{"formula": "Ba₂Sr₃Ga₅Sn", "sg": "#187", "xc": "DFT (PBEsol)", "N(E) within ~0.4 eV of EF [states/eV per atom]": 0.382}